Calculated properties

tetragonal lanthanum niobate / SCAN (remark: doubtful) / hole mass (harmonic mean over directions): 2.255 m_e
ScAlO3 (Cm), -3.6% uniaxial strain along [001] / DFT-PBE / calculated smallest direct gap: 4.260 eV
yttrium orthoaluminate (R-3c) / DFT-PBE / lattice constant a: 5.305 Å / lattice constant c: 12.75 Å / density: 5.254 g/cm³ / mean distance to the nearest neighbour: 1.975 Å / shortest distance from Y to its first shell of neighbours: 2.246 Å / longest distance from Y to its first shell of neighbours: 2.246 Å [observed: YAlO3 (Pnma): density = 5.37 g/cm³ (298 K, Ce-activated)]
ZrSi3C4 (R3m) / DFT-PBEsol / density: 3.967 g/cm³ / mean distance to the nearest neighbour: 1.924 Å / lattice constant a: 3.176 Å / lattice constant c: 32.13 Å / mean distance from the Zr site to its 4 nearest neighbours: 2.126 Å
Ti2N2O (Cmc2_1) / MACE-MPA-0 (machine-learned potential) / shear modulus (Hill average): 25.72 GPa / Young's modulus (Hill average): 68.59 GPa / Poisson's ratio (Hill average): 0.334 / longitudinal speed of sound in a polycrystal: 6.113 km/s / transverse speed of sound in a polycrystal: 3.056 km/s / elastic Debye temperature: 398.1 K
wurtzite zinc(II) selenide (P6_3mc) / DFT-PBE / energy of formation: -0.70 eV per atom [observed: ZnSe (F-43m): formation enthalpy = -163 kJ/mol, or -0.8447 eV/atom (298 K)]
rock-salt TiN (Fm-3m) / DFT (LDA) (remark: without LO-TO splitting) / top optical phonon: 552 cm⁻¹
pilsenite (Bi4Te3), (0001)-plane biaxial strain: +3%, cell clamped out of plane / DFT (LDA) / energy relative to the unstrained cell: 19.17 meV/atom / mean in-plane stress, positive in tension: 2.886 GPa
corundum-type indium sesquioxide (R-3c) / r²SCAN+D4 (remark: doubtful: it includes the strain energy of another functional's geometry) / energy relative to the Ia-3 structure: 18.18 meV/atom
ordered Sc0.5Al0.5N (R-3m) / DFT-HSE06 / calculated smallest direct gap: 3.945 eV
Ba2ZrPbO6 (Fm-3m), -1% isotropic strain within the (111) plane / DFT-PBE / energy relative to the unstrained cell: 2.448 meV/atom / mean in-plane stress, positive in tension: -2.495 GPa
LaAl2Ge2 (P-3m1), +0.75% isotropic strain within the (0001) plane / DFT-PBEsol (remark: without LO-TO splitting) / top optical phonon: 287 cm⁻¹